- Mg2CdZnO4 (P3m1), +2.4% biaxial strain in the (11-20) plane: DFT-PBE computed electronic band gap 0.70 eV